DFT results

At the PET-OMat-S+D3(BJ) (machine-learned potential) level, HfZrSi₂S₂ in Imma, #74 shows a bulk modulus of 134 GPa.
At the PBE+D3(BJ) level, BiSbSe₃ in R3m, #160 shows a bulk modulus of 40 GPa.
According to MACE-MPA-0+D3(BJ) (machine-learned potential), Ga₄Te₂SeS in Cm, #8 has a bulk modulus of 31 GPa.
According to SevenNet-l3i5 (machine-learned potential), Y₃AlF₁₂ in Im3̄m, #229 has a bulk modulus of 81 GPa.
According to PET-OMat-S+D3(BJ) (machine-learned potential), InGaAsBi in R3m has a bulk modulus of 46 GPa.
At the PET-OMAD-S (machine-learned potential) level, HfZrTi2Ge4Si4 in C2 shows a bulk modulus of 123 GPa.
According to MACE-MPA-0 (machine-learned potential), InGa2Al2P5 in Cm has a bulk modulus of 85 GPa.
At the EAM (force field) level, W₂Ag in Fmmm, #69 shows a bulk modulus of 203 GPa.
According to PBEsol, Sc₂Zn₂InGaO₈ in Cm, #8 has a bulk modulus of 159 GPa.
According to MACE-MPA-0 (machine-learned potential), Cu2InAlO4 in P-3m1 has a bulk modulus of 130 GPa.
At the PET-OMAD-S (machine-learned potential) level, SnGeSi4 in C2221 shows a bulk modulus of 73 GPa.
At the PBEsol level, BaSrHf₂O₆ in I4̄2m, #121 shows a bulk modulus of 163 GPa.
According to MEAM (force field), TiNiAl4 in Amm2 has a bulk modulus of 127 GPa.
According to PBE, In₅P₄As in R3m, #160 has a bulk modulus of 57 GPa.
According to PBEsol, Cs₂LiGaH₄F₂ in C2/m, #12 has a bulk modulus of 23 GPa.
According to MACE-MPA-0+D3(BJ) (machine-learned potential), YLuO₃ in R3c, #161 has a bulk modulus of 150 GPa.